Calculations on Cs2SnGeBr6 (space group #160) with r²SCAN+rVV10 yield a total magnetic moment per atom of 0.00 μB/atom.
With GGA-PBE, we obtain for Be2PO2F5 (space group #8) a volume of 25.3 Å³ per atom.
With r²SCAN+U, we obtain for Ni7O8 (space group #2) a max. atomic moment of 1.65 Bohr magnetons, a saturation magnetization of 0.00 T and an energetic preference for ferromagnetism over the lowest-lying alternative ordering of -69 meV per magnetic atom.
Calculations on Pb2ZnF6 (space group #15) with HSE yield a formation energy per atom of -2.42 eV/atom.
Calculations on Ti2Cu2Sn (space group #127) with r²SCAN yield a modulus of rigidity of 57 GPa and an elastic modulus (E) of 151 GPa.
With r²SCAN+U+rVV10, we obtain for CoNbBr6 (space group C2) (remark: the magnetic order is undecided) a max. atomic moment of 2.63 Bohr magnetons, a saturation magnetization of 0.10 T and an energetic preference for ferromagnetism over the lowest-lying alternative ordering of 1 meV per magnetic atom.
Calculations on Cs2H2S3O11 (space group #5) with r²SCAN+rVV10 yield a total magnetic moment per atom of 0.00 μB/atom.
Calculations on manganese monofluoride (MnF) (space group #62) with GGA-PBE yield a volume of 15.8 Å³ per atom.
Calculations on NbS2Br2 (space group P-1) with r²SCAN+rVV10 yield a density of 4.30 g/cm3, an energy relative to the most stable decomposition products of -52 meV atom⁻¹ and a cohesion energy of 4.19 eV/atom.
Calculations on LiY2CuSe4 (space group #166) with r²SCAN, on the structure from r²SCAN yield a r2SCAN electronic dielectric constant ε∞ of 7.28.
Calculations on BaLa2Cu2Sb4 (space group #129) with the learned potential PET-MAD, at its own relaxed structure and not DFT's yield a volume from machine-learning force field relaxation without DFT refinement of 29.11 Å³ per atom, a MLFF formation energy at the MLFF-optimized geometry of -0.924 eV/atom and an energy above the hull after geometry optimization with a machine-learning force field alone of 62 meV atom⁻¹.
With r²SCAN, we obtain for ScAl3N4 (space group #6) a volume of 11.3 Å³ per atom.
Calculations on NiCo3Fe2O8 (space group #12) with r²SCAN yield a volume of 9.7 Å³ per atom.
Calculations on Sr2Ru3RhSi4 (space group #21) with r²SCAN yield a density of 6.32 g/cm3, an energy relative to the most stable decomposition products of 0 meV atom⁻¹, a cohesion energy of 5.47 eV/atom and a DOS at the Fermi level of 0.57 per eV per atom.
With GGA-PBE, we obtain for CaPt6B2 (space group Cmcm) a formation energy per atom of -0.40 eV/atom.
With GGA-PBEsol, we obtain for LuUO4 (space group #123) a density of 10.94 g/cm3 and a DOS at the Fermi level of 0.84 per eV per atom.